Calculated properties

According to LDA, w-ZnO:Ca with Ca at 16.7% of cation sites (stress-free, Zn40Ca8O48 SQS supercell, one configuration) (remark: not checked against measurements) has an a lattice parameter of 3.274 Å and a unit-cell edge c of 5.176 Å. At the r²SCAN level, an O atom (bonded to 1 In, 1 Ga and 2 Zn; 2.85 Å from the defect) (the higher in shift of 2 such) at an O vacancy (charge 0; the missing O was bonded to 1 Ga and 2 Zn; nearest metals Ga at 1.5 Å, Zn at 1.7 Å, Zn at 1.7 Å, Zn at 3.4 Å and Zn at 3.4 Å) in amorphous In-Ga-Zn oxide (In:Ga:Zn = 1:1:4) (remark: not checked against measurements; a learned potential made the glass; with the core hole its sign may differ) shows an initial-state O 1s binding energy relative to the average for oxygen in the defect-free film of 0.74 eV and an initial-state O 1s core-level binding energy shift relative to the same atom in the defect-free structure of -0.01 eV. At the optB88-vdW//r2SCAN+rVV10 level, the reaction Ru(chd)(CO)3 → Ru(chd)(CO)3* (between the inhibitors; Ru(chd)(CO)3 = tricarbonyl(1,3-cyclohexadiene)ruthenium) at a full inhibitor layer of (dimethylamino)trimethylsilane (bound by SiMe3(NMe2) → SiC5H14N* + ½ H2; 1.9 per nm²) on bare Ru(0001) surface (supercell area of 1.57 nm²) (remark: not checked against measurements; the inhibitors move aside, over an unknown barrier) shows an energy of the adsorbed products relative to the separated reactants of -2.39 eV. At the ωB97M-V without VV10//ωB97X-D3(BJ) level, gaseous ZnPh2 (name: diphenylzinc) shows a dipole moment μ of 0.00 D.